Q: What does HISS give for a pair made of a N vacancy defect and a substitutional Be impurity at the Ga site (Vac_N–Be_Ga) in α-GaN (N↑ − N↓ equivalent to 1 μB at q = +1 and 0 μB at q = 0) (remark: one charge is never the lowest (negative U); from an extrapolated curve; such barriers missed their lab check, and real ones can be far lower)?
A: The classical capture barrier from the configuration-coordinate curves (hole capture at charge 0) is 0.04 eV.

Q: What does HSE06 hybrid DFT give for a pair made of a Zn vacancy defect and a substitutional S impurity at the O site (Vac_Zn–S_O) in wurtzite ZnO (charge -1, spin 1/2, about Cs symmetry, nucleus: O with 3 Zn at 1.89 to 1.90 Å, 3.01 Å from the atom with the most spin, mean of 2 alike) (remark: this charge is never the stable one)?
A: The principal ¹⁷O hyperfine value (smallest in size) is -5.31 MHz, the principal ¹⁷O hyperfine value (middle in size) is -5.43 MHz, the principal ¹⁷O hyperfine value (largest in size) is -48.4 MHz and the core-polarization part of the isotropic ¹⁷O hyperfine coupling is 12.4 MHz.

Task: estimate the HSE06 on r2SCAN+rVV10 geometries result for a slab model of the orthorhombic Pca21 HfO2 (100) surface (free-standing, 6 cation layers) (P ∥ c, 1 × (O → NH) per face, 25 Å² cell) (remark: not checked against measurements; the bare film is only metastable).
Answer: energy change from the bare film (per O replaced by NH, taking up NH3 and giving off H2O, negative if favorable) 0.981 eV

Q: What does r2SCAN meta-GGA give for an In atom (bonded to 5 O and 1 H; to 6 O without the defect; 2.28 Å from the defect) at interstitial H (charge -1; as H on metal; nearest metals Zn at 1.8 Å, In at 1.9 Å, In at 2.3 Å, Zn at 2.8 Å and Zn at 3.2 Å) in In-Zn-O in the amorphous phase (In:Zn at. ratio 1:2) (remark: such values missed their lab check, which had only other elements; a learned potential made the glass; usually not the lowest form at this charge; includes a lasting rearrangement of the glass)?
A: The quadrupole coupling C_Q of ¹¹⁵In is 311 MHz and the field-gradient asymmetry η is 0.81.

Q: What does r2SCAN meta-GGA give for a pair made of a substitutional O impurity at the C site and a C antisite on the Si site (O_C–C_Si) in 3C-SiC (3C polytype, charge +2, C3v symmetry, atom: the defect's C, with 3 C as neighbours)?
A: The single-atom (Einstein) wavenumber (stiffest axis, with all other atoms held) is 836 cm-1, the single-atom (Einstein) wavenumber (middle axis, with all other atoms held) is 835 cm-1 and the single-atom (Einstein) wavenumber (softest axis, with all other atoms held) is 703 cm-1.

Q: What does harmonic transition-state theory on optB88-vdW//rev-vdW-DF2 give for the reaction CCCH2CH2C(O)O* + O* → CCCH2CHC(O)O* + OH* on Ir(100) (remark: the same calculation in rev-vdW-DF2 missed its lab check on barriers; the barrier may be too low, as DFT didn't follow the whole path)?
A: The log10 of the forward rate constant in s⁻¹ (200 °C, per site at unit coverages) is -0.5, the log10 of the forward rate constant in s⁻¹ (300 °C, per site at unit coverages) is 1.7, the log10 of the forward rate constant in s⁻¹ (400 °C, per site at unit coverages) is 3.3 and the log10 of the backward rate constant in s⁻¹ (300 °C, per site at unit coverages) is 3.0.

Task: estimate the r2SCAN meta-GGA result for Hf on Si's site next to interstitial Na in alpha-quartz SiO2 (P3221) (net spin 0 μB at charge +1 and 1 μB at charge 0) (remark: one charge is never the lowest (negative U); this method missed its lab check).
Answer: transition level above valence band (+1/0) 5.88 eV and transition level below conduction band (+1/0) 0.72 eV

Q: What does DD-PBE0 on HSE06 geometries give for F on O's site next to La on Hf's site in HfZrO4 (Pc) (polar orthorhombic phase, Hf and Zr in alternate (001) planes, charge -1, spin 1/2, on the O site with 1 Hf and 2 Zr at a mean 2.11 Å, about C1 symmetry, nucleus: Hf with 7 O at 2.05 to 2.25 Å, 3.21 Å from the atom with the most spin)?
A: The net spin on the atom (in its Voronoi cell) is 0.102 electrons.

Q: What does B3LYP-D4/C-PCM with 12 explicit outer waters give for the [Ti(C7H5O3)(OH)(H2O)3]²⁺ complex in water (octahedral, singlet, ligand bound by 1 carboxyl O and 1 phenolic O, protonated at carboxyl O; ligand, in any protonation state: salicylate)?
A: The mean bond length from Ti to the ligand's phenolic O is 1.854 Å, the mean bond length from Ti to the ligand's carboxyl O is 2.075 Å, the mean bond length from Ti to hydroxide is 1.746 Å, the mean bond length from Ti to water is 2.069 Å, the number of hydrogen bonds donated to the outer waters is 8 and the number of hydrogen bonds accepted from the outer waters is 1.

Task: estimate the r2SCAN-D4//ωB97X-D3(BJ) result for the gas-phase silylation NiCl2 + Si2Cl6 → Ni(SiCl3)Cl + SiCl4 (remark: not checked against measurements; an atom bridges the metal and another atom in the product).
Answer: reaction enthalpy at 298 K -11.1 kJ/mol

Task: estimate the HSE06 hybrid DFT result for a pair made of a Pt substitutional and an In substitutional (Pt_Si–In_Si) in diamond cubic Si (Fd-3m) (charge 0, spin 1/2, about Cs symmetry, nucleus: Si with 1 Pt at 2.34 Å and 3 Si at 2.34 to 2.35 Å, with the most spin).
Answer: net spin on the atom (in its Voronoi cell) 0.209 electrons, net s spin on the atom (in its PAW sphere) 0.009 electrons and net p spin on the atom (in its PAW sphere) 0.081 electrons

Task: estimate the G0W0@ωB97X-D3(BJ)//ωB97X-D3(BJ) result for gaseous Co(SiCl3)(CO) (name: carbonyl(trichlorosilyl)cobalt) (remark: not checked against measurements).
Answer: binding energy of occupied level 19 (counted from the highest, with levels of like energy grouped) 20.7 eV, binding energy of occupied level 20 (counted from the highest, with levels of like energy grouped) 24.4 eV, binding energy of occupied level 21 (counted from the highest, with levels of like energy grouped) 25.4 eV and binding energy of occupied level 22 (counted from the highest, with levels of like energy grouped) 36.8 eV

Task: estimate the r2SCAN+rVV10 with PBEsol's Born charges and ε∞ result for Sr5Hf4O13 in the Ruddlesden-Popper structure (SG Cmc2_1, σ = 0, a ≤ b on the ideal Ruddlesden-Popper cell, single domain, 0 K, constant-strain conditions) (remark: not checked against measurements).
Answer: static permittivity along a 27.3, static permittivity along b 27.3 and static permittivity along c 20.4

Q: What does r2SCAN meta-GGA give for a substitutional Mo impurity at the Al site (Mo_Al) in alpha-Al2O3 (spin magnetic moments of 0 and 1 μB in charge states -3 and -4, respectively, metastable in charge state -3) (remark: a lower electronic state was found; an unsure charge correction; this method missed its lab check)?
A: The transition level above valence band (-3/-4) is 5.63 eV and the transition level below conduction band (-3/-4) is 1.52 eV.

Task: estimate the HSE06 hybrid DFT result for a pair made of a Zn antisite on the Ga site and a substitutional Sn impurity at the Ga site (Zn_Ga–Sn_Ga) in InGaZnO4 (P2/m) (Ga and Zn ordered in rows, charge +1, spin 1/2, about C1 symmetry, nucleus: O with 1 Zn at 1.97 Å and 3 In at 2.17 to 2.19 Å, 2.87 Å from the atom with the most spin).
Answer: isotropic ¹⁷O hyperfine coupling a -5.10 MHz, axial ¹⁷O hyperfine coupling b (A∥ = a + 2b) -7.65 MHz, quadrupole coupling eQVzz/h of ¹⁷O -0.59 MHz, field-gradient asymmetry η 0.31, net spin on the atom (in its Voronoi cell) 0.042 electrons and net s spin on the atom (in its PAW sphere) 0.001 electrons

Task: estimate the RPBE on rescaled rev-vdW-DF2 geometries result for Ta in place of one Co atom in the top plane of the Co/Si-terminated CoSi2(110) surface (remark: the same calculation in rev-vdW-DF2 missed its lab check on pure metals; reference state: metastable, as the impurity lies lower away from the site).
Answer: segregation energy (from the like site 3.8 Å deep, negative if this site is favored) -0.92 eV